- amorphous In-Ga-Zn oxide (In:Ga:Zn = 1:1:4), mean spectrum of 8 random O atoms, defect-free, quenched sample 5, 1 eV broadening, energy scale calibrated to ZnO's measured peak: r2SCAN with a full core hole (remark: not checked against measurements; a learned potential made the glass) O K-edge peak absorption cross section (single peak) 0.94 Mb